crystal	space group	case	method	remark	result
trigonal ordered ZnS₀.₅Se₀.₅	P3m1, no. 156	+2% biaxial strain in the (0001) plane	PW91	-	hole mass (harmonic mean over directions) 0.340 m_e
NaNbS2	P63/mmc	+1.5% biaxial strain in the (10-10) plane	PBE	-	hole mass (harmonic mean over directions) 0.672 m_e; energy relative to the unstrained cell 3.583 meV/atom; mean in-plane stress, positive in tension 2.306 GPa
monoclinic Zn₂ScAl₃O₈	Cm, no. 8	on the lattice of Zn2GaAl3O8	LDA	doubtful	hole mass (harmonic mean over directions) 1.602 m_e
LaScO3	P3m1	at 8 GPa	revPBE	doubtful	hole mass (harmonic mean over directions) 2.059 m_e